First-principles data

Task: estimate the DFT-PBEsol result for ordered Cd0.25Zn0.75S0.75Se0.25 (R3m) (+3% biaxial strain in the (0001) plane, other dimensions held) (remark: without LO-TO splitting).
Answer: highest phonon wavenumber at q = 0 (without LO–TO splitting) 278 1/cm

Task: estimate the HSE06@PBE result for ordered In0.25Ga0.25Al0.5N (Cm) (-2% biaxial strain in the (001) plane).
Answer: computed VBM–CBM gap 3.0 eV

Task: estimate the SevenNet-0 (machine-learned potential) result for CoCu (R-3m).
Answer: average volume per atom 11 A^3/atom

Task: estimate the DFT-PBE result for LuCo4Sn2 (P42/mnm).
Answer: lattice parameter a 7.342 Å and unit-cell parameter c 4.222 Å

Q: What does DFT-PBEsol give for CaMgTe2 (P3m1) (+3.6% biaxial strain in the (0001) plane, other dimensions held)?
A: The static dielectric constant κ is 8.

Q: What does DFT-r2SCAN give for a 2D form of ordered Sn0.5Si0.5SSe (remark: doubtful)?
A: The electron affinity is 5.7 eV.

Task: estimate the PET-OMat-S+D3(BJ) (machine-learned potential) result for WMoS2Se2 (P-6m2) (+1% uniaxial strain along [1-100], other dimensions held).
Answer: strain-induced change in total energy 1.162 meV atom⁻¹ and longitudinal stress in uniaxial tension (+) or compression (−) 1.977 GPa

Q: What does PBEsol+D3 give for Ga5NSb4 (I-4)?
A: The enthalpy of formation is -0.1 eV atom⁻¹.